Calculated properties

compound  case  functional  remark  result
a free-standing (112) film of 8 cation layers cut from tetragonal (P42/nmc) HfO2  indexed on a 3.6 × 3.6 × 5.2 Å cell, with 1 HF taken up on each face per 36 Å² cell  PBEsol on r²SCAN+rVV10 geometries  not checked against measurements; it may have no barrier to the lower form; sensitive to the arrangement of H; only metastable  absolute vacuum-level difference between the two surfaces 0.00 eV
m-Hf0.5Zr0.5O2 (100) slab in vacuum (P21/c, 6 cation layers)  Hf and Zr in alternate planes, with 2 HF taken up on each face per 27 Å² cell  PBEsol on r²SCAN+rVV10 geometries  not checked against measurements; sensitive to the arrangement of H  absolute vacuum-level difference between the two surfaces 0.00 eV
m-ZrO2 (111) slab in vacuum (P21/c, 5 cation layers)  with 4 × (O replaced by NH) on each face per 49 Å² cell  r²SCAN+rVV10  not checked against measurements; sensitive to the arrangement of H  absolute vacuum-level difference between the two surfaces 0.00 eV; change in ionization potential relative to the bare film (from the bulk VBM, averaged over both surfaces) -1.60 eV
freestanding (110)-oriented rutile TiO2 (P42/mnm) film 4 cation layers thick  2×1 cell, with 2 HCl taken up on each face per 38 Å² cell  LDA on r²SCAN+rVV10 geometries  not checked against measurements; sensitive to the arrangement of H  absolute vacuum-level difference between the two surfaces 0.02 eV